## monoclinic Ca2Cu2Te3 (C2/m)
DFT (r2SCAN) results
volume per atom: 26.7 A^3/atom

## Mg3Ti2VN6 (C2/m)
DFT (r2SCAN) results
volume per atom: 9.6 A^3/atom

## tetragonal Be3Sb2P4 (I-4m2)
r2SCAN+rVV10 results
volume per atom: 18.9 A^3/atom

## rhombohedral Ni2Sc2Te5 (R-3m)
r2SCAN+rVV10 results
volume per atom: 22.7 A^3/atom

## monoclinic In2Ta2O5 (Pm)
DFT (r2SCAN) results
volume per atom: 17.3 A^3/atom

## BaIrTe3 (P21/c)
DFT (r2SCAN) results
volume per atom: 33.5 A^3/atom

## tetragonal Pd7RhSe4S4 (P-4)
DFT (r2SCAN) results
volume per atom: 18.6 A^3/atom

## triclinic Ce3EuErN5 (P-1)
DFT (r2SCAN) results
volume per atom: 15.9 A^3/atom

## tetragonal CsN3 (I4/mcm)
DFT (r2SCAN) results
volume per atom: 21.9 A^3/atom

## monoclinic CuCo2Se3 (P2_1/m)
r2SCAN+rVV10 results
volume per atom: 16.4 A^3/atom

## orthorhombic Ba2Sr3O5 (Immm)
DFT (r2SCAN) results
volume per atom: 18.8 A^3/atom

## triclinic CrP2N5 (P-1)
r2SCAN+rVV10 results
volume per atom: 12.9 A^3/atom

## monoclinic In2Sn2S5 (P2_1/m)
r2SCAN+rVV10 results
volume per atom: 22.8 A^3/atom

## triclinic CuCoInO4 (P-1)
r2SCAN+U results
volume per atom: 11.2 A^3/atom

## tetragonal BaNdCuO2(BO3) (P4bm)
DFT (r2SCAN) results
volume per atom: 12.7 A^3/atom

## rhombohedral ScAg3GaBi3 (R3m)
r2SCAN+rVV10 results
volume per atom: 25.4 A^3/atom

## Sn2NbSiS6 (P1)
r2SCAN+rVV10 results
volume per atom: 22.9 A^3/atom

## monoclinic WSi2O7 (C2)
r2SCAN+rVV10 results
volume per atom: 12.7 A^3/atom

## MoSbO4 (Pna21)
r2SCAN+U results
volume per atom: 13.5 A^3/atom

## tetragonal KCuNiF6 (P4/nmm)
r2SCAN+U results
volume per atom: 13.0 A^3/atom

## orthorhombic Fe24AsSe3S20 (Cmm2)
DFT (r2SCAN) results
volume per atom: 20.0 A^3/atom

## monoclinic MnSi2Bi (C2/m)
r2SCAN+rVV10 results
volume per atom: 17.6 A^3/atom

## trigonal PtHfTeSe6 (P3m1)
r2SCAN+rVV10 results
volume per atom: 24.7 A^3/atom

## tetragonal Ba2LaTi3H3O6 (P4/mmm)
DFT (r2SCAN) results
volume per atom: 12.6 A^3/atom

## monoclinic Ca2Pd2O5 (Pm)
DFT (r2SCAN) results
volume per atom: 12.4 A^3/atom

## BaFeInO4 (Pc)
r2SCAN+U results
volume per atom: 14.4 A^3/atom

## monoclinic ZrSi2N4 (P2_1)
DFT (r2SCAN) results
volume per atom: 11.1 A^3/atom

## monoclinic Mn8Si (P2_1/m)
DFT (r2SCAN) results
volume per atom: 13.3 A^3/atom

## hexagonal MoRe4C3 (P-6m2)
DFT (r2SCAN) results
volume per atom: 11.2 A^3/atom

## Nb4Fe4Ge3Si4 (I4/mmm)
DFT (r2SCAN) results
volume per atom: 13.8 A^3/atom

## triclinic Sc2ZrSiP2S12 (P-1)
r2SCAN+rVV10 results
volume per atom: 22.1 A^3/atom

## monoclinic Ti2WO6 (P2/m)
r2SCAN+U results
volume per atom: 10.9 A^3/atom